Calculations on cubic silver antimonate (Pn-3) with r²SCAN yield a bulk modulus of 98 GPa.
Calculations on the (1 1 -2) facet of monoclinic As1 S1 Se1 (C2/m) with r²SCAN+rVV10 yield an ionization energy of 5.3 eV.
Calculations on tetragonal Li6 Si1 Ti1 (P4/mbm) with r²SCAN yield a volume of 20 Å³ per atom.
In experiments on BaO (phase not stated), the band gap is 3.8 eV (123 to 303 K). With DD-r²SCANH with spin-orbit coupling, we obtain for hexagonal barium monoxide (P63mc) a calculated band gap of 4.6 eV.
Calculations on monoclinic Bi1 Nb1 O5 (P21/c) with r²SCAN+rVV10 yield a density of 7.21 g/cm³, an energy above competing phases of 160 meV/atom and a cohesive energy of 5.23 eV/atom.
In experiments on Li2Si (C2/m), the density is 1.364 g/cm³. Calculations on Li2Si (P3121) (no spin) with r²SCAN yield a density of 1.53 g/cm³, a cohesive energy of 2.67 eV/atom and a states at Fermi level of 0.19 per eV per atom.
Calculations on CaC2As2 (P-1) with r²SCAN yield an energy above competing phases of 91 meV/atom, a cohesive energy of 5.05 eV/atom and a states at Fermi level of 0.09 per eV per atom.
With r²SCAN, we obtain for the (0 0 1) facet of monoclinic Al2 N6 W3 (Cm) (remark: may be polar) a surface energy of 2.5 J/m².
With r²SCAN, we obtain for orthorhombic C6 Fe2 La3 Mn1 (Amm2) a calculated band gap of 0.0 eV.
Calculations on monoclinic Co1 Fe10 Mg4 O20 (C2/c) with r²SCAN+U yield a calculated band gap of 1.6 eV.
Calculations on tetragonal Co1 N2 Ti2 (P4/nmm) (j: 0.3, double counting: fixed, bands: r2scan, kelvin: 600) with r²SCAN+DMFT at 600 K with J = 0.3 eV and a fixed double counting yield a magnetic ions' share of the states at the poorer edge of the gap by DMFT, taken as 0 if there is no gap or a wide band sets it of 0.00 %.
With r²SCAN+rVV10, we obtain for monoclinic Al1 As3 V2 (C2) a largest atomic moment of 1.75 μB, a magnetisation of 0.00 T, a size of the spin polarisation at Fermi level of 0.00 % and a lead of parallel spins over the best other order of -60 meV per magnetic atom.
With r²SCAN+U+rVV10, we obtain for triclinic Ni1 O6 Sn1 Zr1 (P-1) a magnetic moment of 0.0 μB per atom.
With r²SCAN+rVV10, we obtain for triclinic Mo1 Sr3 Te5 (P-1) a density of 5.51 g/cm³, an energy above competing phases of 56 meV/atom, a cohesive energy of 4.11 eV/atom and a states at Fermi level of 0.09 per eV per atom.
Calculations on YMgFe2 (P4/nmm) with r²SCAN yield a density of 4.77 g/cm³, an energy above competing phases of 83 meV/atom, a cohesive energy of 3.76 eV/atom and a states at Fermi level of 0.56 per eV per atom.
With G0W0 with the Wannier-Mott model (from r²SCAN), we obtain for tetragonal Ge1 S4 Zn2 (I-4) (remark: with the binding by the Wannier-Mott model) a calculated optical gap by G0W0 and the Bethe-Salpeter equation of 3.46 eV and an energy of the lowest direct exciton by G0W0 and the Bethe-Salpeter equation of 3.46 eV.
With r²SCAN, we obtain for the (0001) surface of MnCoGa (P-3m1) a work function of 3.7 eV.
With r²SCAN, we obtain for hexagonal osmium monoboride (P-6m2) a magnetic moment of 0.0 μB per atom.
Calculations on delafossite LaCuO2 with r²SCAN+U+rVV10 yield a magnetic moment of 0.0 μB per atom.
With r²SCAN+rVV10, we obtain for the (0 0 1) facet of triclinic Au1 Re3 Se4 (P-1) a surface energy of 0.5 J/m².
With r²SCAN, we obtain for the (0001) facet of rhombohedral Ca5 Fe6 O14 (R-3) an ionization energy of 2.4 eV.
Calculations on CoPd5InS2 (I-4m2) with a learned potential, on a structure that the potential relaxed and DFT didn't yield a volume by a learned potential, on a structure that it relaxed and DFT didn't of 15.56 Å³ per atom, a formation energy by a learned potential, on a structure that it relaxed and DFT didn't of -0.403 eV per atom and an energy above rivals by a learned potential, on a structure that it relaxed and DFT didn't of 65 meV per atom.
Calculations on trigonal Mn3 Sb1 Ti2 (P-3m1) with revTPSS yield a volume of 14 Å³ per atom.
With r²SCAN+U, we obtain for monoclinic Cu10 Fe2 N1 O25 Sc11 Zr1 (Pm) a volume of 13 Å³ per atom.